Compound	Case	Theory	Remark	Average back-bond ICOHP to Cu before surface modification (bonds that stay intact, surface Cu that receives 1 added I) [eV]	Mean ICOHP per intact Cu–Cu back bond in the modified surface, surface Cu carrying 1 added I [eV]
initially unpassivated copper (111) surface with iodine adsorbed to an areal density of 9.1 atoms/nm²	cell area 0.66 nm²	r²SCAN+rVV10	a rebuilt layer, which a real surface needn't reach; from a provisional projection	-0.85	-0.84